* hydroxylated α-Al2O3(0001), with 15.3 bridging OH per nm², band of the O-H stretch of hydrogen-bonded OH bonded to two Al (the higher in wavenumber of 2 such; one mode per cell) at the reacting site before the step O-SiMe3* + Al2Me6 → O-Al2Me5* + SiMe4 (earlier: SiMe3(NMe2) binds at O-H and loses NMe2 as HNMe2), 1.4 nm² cell: rev-vdW-DF2 (remark: not checked against measurements) per-cell infrared absorption intensity for light polarized normal to the surface 130 km/mol
* Al–Me-amd bond scission in Al(Me-amd)(C₂H₅)₂* to Al(C₂H₅)₂* + Me-amd* on the Al/Ru-terminated RuAl(110) slab, Me-amd: N,N'-dimethylacetamidinate: harmonic transition-state theory on r2SCAN+rVV10//rev-vdW-DF2 (remark: the same calculation in rev-vdW-DF2 missed its lab check on barriers; the slab's lower magnetic state isn't used) log10 of the forward rate coefficient in s⁻¹ at 200 °C 9.1, log10 of the forward rate coefficient in s⁻¹ at 300 °C 9.8, log10 of the forward rate coefficient in s⁻¹ at 400 °C 10.4, log10 of the reverse rate constant in s⁻¹ at 300 °C, per site at unit coverages 8.8, log10 γ at 300 °C, γ = reaction probability per gas-surface collision 0.0
* reconstructed, initially clean β-Si₃N₄(0001) surface with 9.3 adsorbed Cl atoms per nm², 1.50 nm² cell: r2SCAN+rVV10 (remark: a rebuilt layer, which a real surface needn't reach) change in vacuum level on surface modification, aligned to the potential in the slab interior 0.48 eV
* CaF2 [Fm-3m], Sn on Ca's site next to a vacancy of Ca, in the lowest form on its migration path: HSE (remark: a rival form or path lies close; not checked against measurements) P_min (q = 0), lowest principal value of the elastic dipole tensor P_ij (P > 0 for expansion) -0.2 eV, intermediate eigenvalue of the elastic dipole tensor in charge state 0 (positive for lattice expansion) 1.6 eV, elastic dipole tensor, max. principal value (q = 0, > 0 for expansion) 2.2 eV
* monoclinic HfO2 [P21/c], Sn on Hf's site next to Sn on Hf's site, in its lowest form at each charge: HSE (remark: not checked against measurements) change in defect formation energy at -1.5% volumetric strain under hydrostatic deformation, charge state -2, Fermi level at the VBM 336 meV, change in defect formation energy at +1.5% volumetric strain under hydrostatic deformation, charge state -2, Fermi level at the VBM -315 meV, change in defect formation energy at -2% biaxial strain in the (001) plane for charge state -2, with the Fermi level at the VBM 495 meV, change in defect formation energy at +2% biaxial strain in the (001) plane for charge state -2, with the Fermi level at the VBM -514 meV, change in defect formation energy at -1% strain under uniaxial stress along [100], charge state -2, Fermi level at the VBM 176 meV, change in defect formation energy at +1% strain under uniaxial stress along [100], charge state -2, Fermi level at the VBM -183 meV
* gas-phase protolysis TaH3Cp2 + HI → TaH2Cp2I + H2: transition-state theory with Eckart tunneling on r2SCAN-D4//ωB97X-D3(BJ) (remark: the same calculation in ωB97M-V missed its lab check on rates) log10 rate constant (cm3 molecule-1 s-1, 100 °C, high-P limit) -19.3, log10 rate constant (cm3 molecule-1 s-1, 200 °C, high-P limit) -17.9, log10 rate constant (cm3 molecule-1 s-1, 300 °C, high-P limit) -16.9, log10 rate constant (cm3 molecule-1 s-1, 400 °C, high-P limit) -16.2
* amorphous InGaZnO₄ with a surface OH density of 6.9 nm⁻², band of the symmetric N-C stretch of CH2 bonded to C and N (mixed with the C-C stretch of CH3 bonded to C; rock of CH3 bonded to C; the higher in wavenumber of 2 such; one mode per cell) at the reacting site before the step O-H* + O-SiH2(NEt2)* → (O)2SiH2* + HNEt2 (earlier: SiH2(NEt2)2 binds at O-H and loses NEt2 as HNEt2), 1.2 nm² cell: rev-vdW-DF2 (remark: such values missed their lab check in r2SCAN+rVV10; one small patch, and a learned potential made the glass) harmonic frequency ω 1011 cm^-1
* diamond cubic Si [Fd-3m], Sn on Si's site next to Zn on Si's site, in its lowest form at each charge: DD-r2SCAN (remark: the spin is unsure) transition level ε(0/−) measured from the VBM 0.41 eV, pressure dependence of the (0/-1) level above E_V, d(E_T − E_V)/dP 2 meV/GPa, pressure coefficient of the depth of the (0/-1) charge transition level below the conduction band edge -19 meV/GPa
* the reaction Si3H8* → SiH3SiH2* + SiH3* on Ru/Si-terminated CsCl-type RuSi(110) precovered with 14.4 Si per nm², 0.97 nm² cell: harmonic transition-state theory on r2SCAN+rVV10//rev-vdW-DF2 (remark: the same calculation in rev-vdW-DF2 missed its lab check on clean surfaces' barriers) log10 of the forward rate coefficient in s⁻¹ at 200 °C 0.1, log10 of the forward rate coefficient in s⁻¹ at 300 °C 2.2, log10 of the forward rate coefficient in s⁻¹ at 400 °C 3.6, log10 γ at 300 °C, γ = reaction probability per gas-surface collision -10.3
* zircon (ZrSiO₄), point defect Rh_Si: HSE (remark: less sure for a partly filled d or f shell; the host's gap may be too narrow) transition level ε(−/2−) measured from the VBM 4.06 eV, transition level ε(−/2−) measured down from the CBM 2.40 eV
* bare wurtzite ZnO(10-10), etch step (*Cl)2(*O)2(*OH)Zn → the surface without it + ZnCl2(g) (ZnCl2 leaving; once the site has reacted with 2 HCl), 1.34 nm² cell: RPBE//r2SCAN+rVV10 (remark: not checked against measurements; a higher saddle may lie on the way; the products lie above the transition state; the saddle covers only part of the step; the saddle may be that of another motion) reaction barrier 0.60 eV, max(E_later − E_earlier) over all pairs of states on the reaction pathway, desorption included 1.65 eV
* a free-standing (110) film of 6 cation layers cut from rutile (P42/mnm) TiO2, 2×1 cell, bare, doped with 2 Al for Ti and 1 O vacancy per 38 Å² cell, dopants in the outermost cation layer: one-shot HSE06 on r2SCAN+rVV10 orbitals and geometries (remark: not checked against measurements) solution energy (taking up corundum and giving off rutile TiO2) 0.829 eV per Al
* (0001) surface of LaF₃, ligand transfer F* + AlCl(CH3)2 → Cl* + AlF(CH3)2, which hands Cl to a top La atom (originally bonded to 9 F; already with 1 Cl in place of as many F), 1.33 nm² cell: ωB97M-V//r2SCAN+rVV10 (remark: not checked against measurements) energy of the deepest well located, relative to the separated reactants -2.33 eV
* HCOOH* → HCO* + OH* elementary step on ruthenium (0001) with 1.9 1,3-cyclohexadiene molecules per square nanometre, 1.59 nm² cell, chd: 1,3-cyclohexadiene: optB88-vdW//rev-vdW-DF2 (remark: the same calculation in rev-vdW-DF2 missed its lab check on clean surfaces' barriers) activation energy from the adsorbed reactant 0.26 eV
* α-quartz GeO₂, point defect V_O, net spin 0 μB at charge +2 and 1 μB at charge +1: HSE (remark: one charge is never the lowest (negative U); one vibration describes it poorly; from an extrapolated curve; such values missed their lab check) mean number of phonons emitted (Huang–Rhys factor) on relaxing in charge state +1 from the charge +2 geometry 170
* initial complex of SiHCl(CH₃)₂ with Al(CH₃)₃ on the gas-phase ligand-exchange pathway to SiH(CH₃)₃ + Al(CH₃)₂Cl, singlet: PW6B95-D3(BJ)//ωB97X-D3(BJ) (remark: not checked against measurements) H − H(separated reactants) at 298 K -34.8 kJ/mol